First-principles data

We ran r2SCAN+U on MnCrAsO6 (space group P42nm) and found that its pressure derivative of the band gap is 18.5 meV/GPa, its computed dE_g/d ln V is -4.45 eV, its volume scaling exponent of the magnetic moment is 0.42 and its B is 240 GPa.